Task: estimate the DD-PBE0 on HSE06 geometries result for Mo on In's site next to interstitial F in bixbyite In2O3 (space group Ia-3) (charge +1, spin 1/2, on the In site with 6 O at a mean 2.19 Å, about C1 symmetry, nucleus: In with 6 O at 2.17 to 2.31 Å, 3.75 Å from the atom with the most spin).
Answer: quadrupole coupling eQVzz/h of ¹¹⁵In 180 MHz and net spin on the atom (in its Voronoi cell) 0.004 electrons

Q: What does HSE06 hybrid DFT give for an In_Hf-S_O pair in monoclinic hafnia (space group P21/c) (charge 0, spin 1/2, on the O site with 3 Hf at a mean 2.08 Å, about C1 symmetry, nucleus: In with 5 O at 2.07 to 2.38 Å and 1 S at 2.36 Å, part of the defect, 2.36 Å from the atom with the most spin) (remark: this charge is never the stable one)?
A: The quadrupole coupling eQVzz/h of ¹¹⁵In is -260 MHz, the field-gradient asymmetry η is 0.14, the net spin on the atom (in its Voronoi cell) is 0.009 electrons, the net s spin on the atom (in its PAW sphere) is 0.002 electrons, the net p spin on the atom (in its PAW sphere) is 0.004 electrons and the net d spin on the atom (in its PAW sphere) is 0.004 electrons.

Q: What does HSE06 hybrid DFT give for Fe on Ga's site next to In on Ga's site in β-Ga2O3 (space group C2/m) (charge 0, spin 5/2, on the Ga site with 6 O at a mean 2.00 Å and the Ga site with 6 O at a mean 2.00 Å, about C1 symmetry, nucleus: In with 6 O at 2.08 to 2.19 Å, part of the defect, 3.1 Å from the atom with the most spin)?
A: The quadrupole coupling eQVzz/h of ¹¹⁵In is 104 MHz, the field-gradient asymmetry η is 0.26, the net spin on the atom (in its Voronoi cell) is 0.002 electrons, the net s spin on the atom (in its PAW sphere) is 0.001 electrons, the net p spin on the atom (in its PAW sphere) is 0.001 electrons and the net d spin on the atom (in its PAW sphere) is 0.001 electrons.

Q: What does r2SCAN on HSE06 geometries give for the point defect Re_Ga in IGZO (space group P2/m) (Ga and Zn ordered in rows, charge +2, spin 1, about Cs symmetry, nucleus: In with 6 O at 2.13 to 2.25 Å, 3.69 Å from the atom with the most spin, mean of 2 alike) (remark: the sign means little, as η is near 1)?
A: The quadrupole coupling eQVzz/h of ¹¹⁵In is 149 MHz.

Task: estimate the PBEsol on HSE06 geometries result for B on Ga's site next to In on Ga's site in wurtzite GaN (space group P63mc) (charge +1, spin 1/2, about C1 symmetry, nucleus: In with 4 N at 2.09 to 2.16 Å, part of the defect, 3.83 Å from the atom with the most spin).
Answer: quadrupole coupling eQVzz/h of ¹¹⁵In 84.5 MHz and net spin on the atom (in its Voronoi cell) 0.000 electrons